## Ba2LaNbO6 (No. 87)
r2SCAN+rVV10 results
theoretical smallest direct gap: 3.732 eV

## AuMnO2 (C2/m), on the lattice of AgMnO2
GGA-PBEsol results
remark: without LO-TO splitting
highest-frequency Γ mode without LO–TO splitting: 590 1/cm

## CuOPdSb (No. 129)
WC results
remark: doubtful: it includes the strain energy of another functional's geometry
ΔE_f: -0.3 eV atom⁻¹

## ordered Al1.5In0.5S3 (No. 146)
DFT-LDA results
ΔE_f: -1.1 eV atom⁻¹